Computed values

With r2SCAN+rVV10, we obtain for the band of the rock of CH3 bonded to Si (mixed with the antisymmetric Si-C stretch of CH3 bonded to Si; the 3rd highest in wavenumber of 3 such; one mode per cell) at the reacting site after the step O-H* + SiMe3(NC4H8) → O-SiMe2(NC4H8)* + CH4 on a-SiO2 surface at a coverage of 4.1 OH/nm² (supercell cross-section 1.5 nm²) (remark: not checked against measurements; one small patch, and a learned potential made the glass; the product may have lower forms) an infrared band strength per cell for out-of-plane polarisation of 0.0 km/mol.

With DFT-PBEsol, we obtain for the band of the symmetric N-H stretch of weakly hydrogen-bonded NH2 bonded to Hf and Si (the higher in wavenumber of 2 such; one mode per cell) at the reacting site before the step N-HfCl(NH2)2* + NH3 → N-Hf(NH2)3* + HCl (earlier: HfCl4 binds at N-H and loses Cl as HCl, then NH3 replaces the grafted group's Cl with NH2, releasing HCl (twice)) on β-Si3N4(0001) covered with NH2 (6.0 nm⁻²) and NH (6.0 nm⁻²) (supercell cross-section 1.5 nm²) (remark: not checked against measurements; rough, from few k-points) an IR intensity per cell summed over both in-plane directions of 60 km/mol.

With r2SCAN+rVV10, we obtain for the band of the O-H stretch of hydrogen-bonded OH bonded to two Al (the 2nd highest in wavenumber of 4 such; one mode per cell) at the reacting site after the step O-H* + (O)2HfCl2* → (O)3HfCl* + HCl (earlier: HfCl4 binds at O-H and loses Cl as HCl, then the grafted group loses Cl as HCl to another O-H) on hydroxyl-terminated α-Al2O3(0001) (15.3 μ-OH/nm²) (supercell cross-section 1.4 nm²) (remark: not checked against measurements; the product may have lower forms) an infrared band strength per cell for out-of-plane polarisation of 0.6 km/mol.

With r2SCAN+rVV10, we obtain for the band of the O-H stretch of OH bonded to two Hf (the lower in wavenumber of 2 such; one mode per cell) at the reacting site after the step O-HfCl3* + H2O → O-HfCl2(OH)* + HCl (earlier: HfCl4 binds at O-H and loses Cl as HCl) on a-HfO2 surface at a coverage of 6.7 OH/nm² (supercell cross-section 1.2 nm²) (remark: not checked against measurements; one small patch, and a learned potential made the glass; the product may have lower forms) an infrared band strength per cell for out-of-plane polarisation of 13 km/mol.

Calculations on the band of the bend of SiH bonded to Ge and two Si (2 modes per cell) at the reacting site after the step SiH3Cl(g) → SiH2Cl* + H* (at the two atoms of one dimer (bare Si and bare Ge)) on silicon (001) (clean, 2x1 reconstruction) (supercell cross-section 2.4 nm²) with DFT-PBEsol (remark: not checked against measurements; the product may have lower forms) yield an infrared band strength per cell for out-of-plane polarisation of 0.2 km/mol.

Calculations on the band of the symmetric C-H stretch of CH3 bonded to Ga (2 modes per cell) at the reacting site before the step O-GaMe2* + H2O → O-GaMe(OH)* + CH4 (earlier: GaMe3 binds at O-H and loses Me as CH4) on amorphous InGaZnO4 with 6.9 OH per nm² (1.2 nm² cell) with r2SCAN+rVV10 (remark: not checked against measurements; one small patch, and a learned potential made the glass) yield an infrared band strength per cell for out-of-plane polarisation of 3.9 km/mol.

Calculations on the band of the bend of SiH bonded to three Mo (the lower in wavenumber of 2 such; one mode per cell) at the reacting site before the step SiH3* → SiH2* + H* (earlier: SiH4 dissociates at its bond to H) on bare (110)-oriented Mo (supercell cross-section 1.1 nm²) with rev-vdW-DF2 (remark: not checked against measurements) yield an infrared band strength per cell for out-of-plane polarisation of 1.1 km/mol.

Calculations on the band of the skeletal bend at C bonded to O and W (mixed with the skeletal bend at C bonded to O, two Ru and W; skeletal bend at W bonded to five C and four Ru; the lower in wavenumber of 2 such; 2 modes per cell) at the reacting site after the step W(CO)6 → W(CO)5* + CO* on bare Ru(0001) (1.0 nm² cell) with DFT-PBEsol (remark: not checked against measurements; the product may have lower forms) yield an infrared band strength per cell for out-of-plane polarisation of 0.5 km/mol.